{"formula": "Zn3BeN2O", "sg": "P4/mmm", "xc": "DFT-HSE06", "formation energy [eV/atom]": -0.41}
{"formula": "ZrMnIrGe", "sg": "F4̄3m", "xc": "DFT-PBEsol", "formation energy [eV/atom]": -0.43}
{"formula": "Pb2ZrSnO6", "sg": "P4/mmm", "xc": "RPA@r²SCAN", "formation energy [eV/atom]": -2.12}
{"formula": "Ta₃MoN₂", "sg": "P3̄m1", "case": "P3̄m1 chemical order, 25% hetero-pairs", "xc": "revTPSS", "remark": "doubtful: it includes the strain energy of another functional's geometry", "formation energy [eV/atom]": -0.65}
{"formula": "Zr₂CoPtCu₂In₂", "sg": "P4̄m2", "xc": "DFT-r2SCAN", "formation energy [eV/atom]": -0.47}
{"formula": "Ca3Fe2PbO9", "sg": "P-3m1", "xc": "DFT-PBEsol", "formation energy [eV/atom]": -1.90}
{"formula": "ZnSiP2", "sg": "Aem2", "xc": "DFT-PBEsol", "formation energy [eV/atom]": -0.28, "observed": "ZnSiP2 (I-42d): formation enthalpy -123.9 kJ/mol, or -0.321 eV/atom"}
{"formula": "Cr3Sn", "sg": "Pm-3n", "xc": "r²SCAN-L", "formation energy [eV/atom]": 0.34}
{"formula": "SnHfReS₆", "sg": "P3m1", "xc": "r²SCAN+rVV10", "formation energy [eV/atom]": -0.89}
{"formula": "TiFeSn", "sg": "P6₃/mmc", "xc": "PET-OMat-S (machine-learned potential)", "formation energy [eV/atom]": -0.17}
{"formula": "ZnCoAl₄O₈", "sg": "F4̄3m", "xc": "r²SCAN+rVV10", "formation energy [eV/atom]": -2.86}
{"formula": "Hf₃Fe₄Al", "sg": "R3̄m", "xc": "DFT-r2SCAN", "formation energy [eV/atom]": -0.14}